First-principles data

DD-RSH-CAM gives a magnesium-on-zinc antisite in magnesium zinc oxide (MgZn7O8) [#156] (site 1b at 1/3 2/3 0.5) a trap level Et − Ev (+2/0) of 0.23 eV and a trap depth Ec − Et (+2/0) of 4.14 eV.
r²SCAN predicts that a neutral silver-site vacancy in wurtz-stannite Ag2CdGeS4 (Ag-rich) has an energy of formation of 0.89 eV.
r2SCAN with HSE06 band edges gives substitutional magnesium on the lutetium site in lutetium pyrosilicate [#12] (remark: further charges may be stable) an emission linewidth at room temperature for electron capture by the 0 charge state of 0.79 eV.
r2SCAN with HSE06 band edges gives S on Al's site in ZnAl2S4 [Fd-3m] a number of unpaired electrons (q = +1) of 0.00, a number of unpaired electrons (q = 0) of 1 and a number of unpaired electrons (q = -1) of 0.00.